First-principles data

the radium beryllium chloride RaBe2Cl6 (space group P-1) was studied in r2SCAN+rVV10, where its enthalpy of formation equals -2.11 eV atom⁻¹.

Within r2SCAN+rVV10, the scandium molybdenum nitride ScMoN2 (space group P6_3/mmc) is found to have an enthalpy of formation of -1.31 eV atom⁻¹.